Crystal & Symmetry & System & Theory & Remark & Net spin on the atom (in its Voronoi cell) [electrons] \\
\hline
HfO2 & Pca21 & interstitial O next to interstitial O, charge -1, spin 1/2, about C1 symmetry, nucleus: Hf with 7 O at 2.05 to 2.24 Å, 2.05 Å from the atom with the most spin & DD-PBE0 on HSE06 geometries & this charge is never the stable one; the electron may be partly the host's own & -0.008 \\